Computed values

Calculations on Cr$_2$Se$_3$ (dichromium triselenide) (No. 166) with r2SCAN+rVV10 shifted to the HSE06 gap yield a calculated absorption onset relative to the band gap of 0.86 eV, a threshold energy for direct absorption of 10 per micrometer of 1.84 eV, a direct contribution to the absorption coefficient at 589 nm of 28 per μm and a photovoltaic efficiency limit of a 0.5 μm film from direct optical transitions of 6.6 %.